a-InGaZnO4 (cooling rate 270 K/ps), O atom (bonded to 2 Ga and 1 Zn; 3.64 Å from the defect) at an O vacancy holding one H (charge +1; as H on metal; the missing O was bonded to 1 In, 1 Ga and 1 Zn; nearest metals Ga at 2.0 Å, In at 2.1 Å, Zn at 2.7 Å, In at 3.1 Å and Ga at 3.4 Å) by r2SCAN (remark: such values missed their lab check; a learned potential made the glass) => NQCC C_Q for ¹⁷O 5.41 MHz, electric field gradient asymmetry parameter 0.65